DFT results

At the PET-MAD-S 1.6 (machine-learned potential) level, W2Nb2Si7Ge in I4mm shows an elastic constant C44 of 184.1 GPa, a Poisson's ratio (Hill average) of 0.154, a longitudinal speed of sound in a polycrystal of 6.916 km/s, a transverse speed of sound in a polycrystal of 4.423 km/s and an elastic Debye temperature of 599.3 K. At the PET-OMAD-S (machine-learned potential) level, PbSi3Ge4 in R3m shows an elastic constant C44 of 26.02 GPa, a Poisson's ratio (Hill average) of 0.297, a longitudinal speed of sound in a polycrystal of 4.492 km/s, a transverse speed of sound in a polycrystal of 2.414 km/s and an elastic Debye temperature of 280.3 K. According to SevenNet-0 (machine-learned potential), Al3Ga2Ta in P-4m2 has an elastic constant C44 of 0.41 GPa and a Poisson's ratio (Hill average) of 0.456. At the MACE-MPA-0 (machine-learned potential) level, PdLaGe2Si in I4mm shows an elastic constant C44 of 48.54 GPa, a Poisson's ratio (Hill average) of 0.316, a longitudinal speed of sound in a polycrystal of 4.511 km/s, a transverse speed of sound in a polycrystal of 2.340 km/s and an elastic Debye temperature of 287.4 K. At the PET-OMat-S (machine-learned potential) level, CoRuTiP2 in I-4m2 shows an elastic constant C44 of 6.80 GPa, a Poisson's ratio (Hill average) of 0.418, a longitudinal speed of sound in a polycrystal of 5.883 km/s, a transverse speed of sound in a polycrystal of 2.207 km/s and an elastic Debye temperature of 314.9 K. According to MACE-MPA-0+D3(BJ) (machine-learned potential), BaCaBiAsO6 in R3 has an elastic constant C44 of 46.40 GPa, a Poisson's ratio (Hill average) of 0.309, a longitudinal speed of sound in a polycrystal of 5.462 km/s, a transverse speed of sound in a polycrystal of 2.871 km/s and an elastic Debye temperature of 396.1 K. At the LDA level, HfCu2Zn in Fm-3m shows an elastic constant C44 of 76.59 GPa, a Poisson's ratio (Hill average) of 0.361, a longitudinal speed of sound in a polycrystal of 4.494 km/s, a transverse speed of sound in a polycrystal of 2.094 km/s and an elastic Debye temperature of 294.0 K. According to PET-OMat-S (machine-learned potential), MgB2GeN4 in I-42m has an elastic constant C44 of 154.1 GPa, a Poisson's ratio (Hill average) of 0.259, a longitudinal speed of sound in a polycrystal of 9.883 km/s, a transverse speed of sound in a polycrystal of 5.636 km/s and an elastic Debye temperature of 908.4 K.